Calculated properties

Task: estimate the r²SCAN+rVV10 result for the ligand transfer F* + Hhfac → hfac* + HF, which hands hfac to a top Al atom (originally bonded to 5 F) on α-AlF3, (11-20) surface (periodic surface cell, 1.39 nm² in area).
Answer: interatomic O-Al distance in the activated complex (bond made by the reaction) 1.77 Å, interatomic H-F distance in the activated complex (bond made by the reaction) 0.95 Å, hydrogen-oxygen distance in the transition-state geometry, for the bond that breaks 2.23 Å, fluorine-aluminum distance in the transition-state geometry, for the bond that breaks 1.94 Å and lower bound on the imaginary frequency of the transition state 572 cm-1

Q: What does HISS give for Si on C's site near the interface of nitrided SiO2 on the polar faces of 4H-SiC (0.7 Å into the 4H-SiC from interface 1, the Si face, (0001), of 4H-SiC against nitrided SiO2, at a site bonded to 4 Si, Fermi level at the VBM of 4H-SiC, against Si and graphite) (remark: one site in one model; includes a wider rearrangement of the stack; its rebonding leaves an atom further out short of a bond; not checked against measurements)?
A: The E_f (q = +3) is 1.66 eV.

Task: estimate the DFT-r2SCAN result for a Zn atom (bonded to 4 O; 3.15 Å from the defect) at interstitial H (charge -1; as H on metal; nearest metals Zn at 1.6 Å, Ga at 1.8 Å, Zn at 2.4 Å, Ga at 3.0 Å and Zn at 3.1 Å) in amorphous Ga-Zn-O with Ga:Zn = 1:1 (remark: not checked against measurements; a learned potential made the glass; usually not the lowest form at this charge; without the cell's charged background, about 0.2 eV higher per unit of positive charge; with the core hole its sign may differ).
Answer: ΔEB(Zn 1s, initial state) with respect to the pristine-film Zn average 0.24 eV and change in the atom's initial-state Zn 1s binding energy on introducing the defect -0.20 eV

Task: estimate the r²SCAN + T-matrix result for the Mo_B defect in zinc-blende boron phosphide (charge-neutral, 1 unpaired spin) (remark: not checked against measurements; leaves out scattering by the defect's spin or reorientation; rough, as its electronic state depends on the k-points).
Answer: f_res,min from the phonon scattering phase shifts, sharp or broad resonance 3.5 THz

Task: estimate the r²SCAN+rVV10 result for the reaction Si-O + H2 → Si-H + H-O of one molecule with one Si-O bond in normal-density SiO2 continuous random network generated by bond switching (product structure from scission of a representative 1.6 Å bond in a 147° Si–O–Si bridge, target Si originally bound to 4 O, departing O to 2 Si) (remark: the glass is a bond-switching model).
Answer: q_Bader(attacked Si) 3.12 e, Bader charge on the leaving O atom -1.49 e, AIM charge on the attacking hydrogen atom from the reactant molecule -0.65 e and AIM charge on the hydrogen atom being transferred 0.67 e

Task: estimate the DFT-PBEsol result for Na/Al co-doped rocksalt ZnO with 25% Na and 25% Al on the cation sites (fully relaxed, single Zn24Na12Al12O48 SQS) (remark: not checked against measurements).
Answer: unit-cell dimension a 4.267 Å

Task: estimate the transition-state theory on HSE06-D3(BJ)//r²SCAN+rVV10 result for the reaction Si-H* + SiCl4 → Si-SiCl3* + HCl (ligand exchange on a hydrogen-ended surface) on H-terminated Si0.5Ge0.5(100)-(2×1) with one H per dimer atom (slab model with a 1.22 nm² lateral cell) (remark: not checked against measurements; one random arrangement of the alloy).
Answer: decadic logarithm of the rate per available site in 1/s, from the gas phase over the barrier, at 1 Torr and 100 °C -17.9, decadic logarithm of the rate per available site in 1/s, from the gas phase over the barrier, at 1 Torr and 200 °C -13.6, decadic logarithm of the rate per available site in 1/s, from the gas phase over the barrier, at 1 Torr and 300 °C -10.8, decadic logarithm of the rate per available site in 1/s, from the gas phase over the barrier, at 1 Torr and 400 °C -8.8, log10 of the rate constant in s⁻¹ from the adsorbed state at 100 °C -12.4 and log10 of the rate constant in s⁻¹ from the adsorbed state at 200 °C -7.1

Task: estimate the ωB97M-V//ωB97X-D3(BJ) result for the gas-phase reaction MoCp2 + Si(OOH)(OSiH3)3 → MoH(OOSi(OSiH3)3)Cp2 (second reactant: a molecular model of a hydroperoxide; surface modeled: silica).
Answer: κ_Eckart (singlet path, highest TS, 100 °C) 2.4, κ_Eckart (singlet path, highest TS, 200 °C) 1.7, κ_Eckart (singlet path, highest TS, 300 °C) 1.4 and κ_Eckart (singlet path, highest TS, 400 °C) 1.3

Task: estimate the DFT-r2SCAN result for Cu at the Rh(111)/TaN(0001) coincidence interface with N-terminated WC-type TaN (ground-state solute site, one solute per 1.00 nm² of interface, lattice-matched at 16:13 surface cells with a 13.9° twist, TaN strained by 1.5% and 1.5%) (remark: an idealized interface, with no sites tried inside the TaN).
Answer: distance from the Cu solute to the nearest N atom 2.25 Å, distance from the Cu solute to the nearest Rh atom 2.57 Å, net Bader charge of the Cu solute 0.40 e and copper solute atomic volume from Voronoi analysis 13.0 Å³

Task: estimate the r²SCAN+rVV10 result for a one-layer AgAlP2Se6 sheet adopting the CuInP2S6 structure (undistorted form, cell fixed to the polar phase) (remark: not checked against measurements; it has no polar well).
Answer: energy difference from the polar phase 0.0 meV per 10-atom cell

Q: What does r²SCAN with a full core hole give for an O atom (neighbours Ga at 1.83 Å (which has 4 O), Ga at 1.93 Å (5 O), Ga at 2.08 Å (5 O)) in a-InGaZnO4 cooled at a rate of 270 × 10¹² K/s (pristine structure from quench run 5, 1 eV line broadening, absolute energy scale set by the measured peak of ZnO) (remark: not checked against measurements; a learned potential made the glass)?
A: The O K-edge absorption cross section at the 1st of 3 peaks is 0.99 Mb, the O K-edge XAS peak cross-section (peak 2 of 3) is 1.02 Mb and the O K-edge XANES peak cross-section (peak 3 of 3) is 0.81 Mb.

Task: estimate the RPBE on r²SCAN geometries result for the Ti_i defect in tantalum diboride in P6/mmm (remark: not checked against measurements; it pushes an atom of B off its site).
Answer: solution energy of Ti relative to bulk Ti 8.84 eV

Q: What does r²SCAN + harmonic transition-state theory give for interstitial N diffusion in osmium in P63/mmc (along [001], the fastest diffusion direction, p(NH3) = p(H2) = 1 bar, assuming a dilute solution and no compound formation) (remark: this method missed its lab check on diffusivities; reaching this path from the most stable site may cost more)?
A: The base-10 logarithm of the permeability in atoms per meter per second at 100 °C is -46.0, the base-10 logarithm of the permeability in atoms per meter per second at 400 °C is -15.0 and the base-10 logarithm of the permeability in atoms per meter per second at 800 °C is -0.4.

Task: estimate the PBEsol ΔSCF on r²SCAN+rVV10 geometries result for a surface Ta atom (bonded to 4 N, and to O and C of the adsorbate; 0.5 Å below the adsorbate-free surface's top heavy atom; one of 2 alike) beside intact adsorbed CO2 on clean, distorted cubic TaN(100) surface (coverage 0.65 × 10¹⁴ cm⁻²) (remark: its lab check passed, but had no case like this; the thin slab distorts; the surface is metastable, as it has a lower form; the slab is probably too thin, so it may be 0.4 eV off; a bond of the surface opens).
Answer: ΔBE(Ta 4f7/2) vs. the substrate peak -0.25 eV

Task: estimate the r²SCAN on r²SCAN+rVV10 geometries result for the reaction Si-H + NH3 → Si-NH2 + H2 of one molecule with one Si-H bond in Si-rich hydrogenated amorphous silicon nitride (a-SiN:H, 13 at.% H, Si52N56H16 supercell) (at one 1.49 Å bond picked for a low product, with the attacked Si bonded to 1 H, 2 N and 1 Si, and the leaving H to 1 Si) (remark: barely checked against measurements; the glass is a bond-switching model; probably about 0.2 eV too low, to judge by coupled cluster on molecules).
Answer: energy of the transition state with respect to the separated reactants (free molecule and glass) 1.00 eV and ΔE‡ relative to the molecule's lowest minimum beside the bond 1.21 eV

Q: What does LAK on r²SCAN geometries give for BP (F-43m) with 3.12% of the P atoms replaced by Si (1.3×10²¹ cm⁻³) (regularly spaced neutral dopants, constrained to the pristine r2SCAN cell, no SO coupling) (remark: the same calculation in HSE06 missed its lab check)?
A: The calculated Eg(charged) − Eg(neutral) for the undoped host with as many holes in jellium is 0.021 eV, the conductivity effective mass of the undoped host with an equal hole concentration in jellium is 0.420 m0 and the unscreened free-carrier plasma energy of the dopant-free host under p-type jellium doping to the same carrier concentration is 2.10 eV.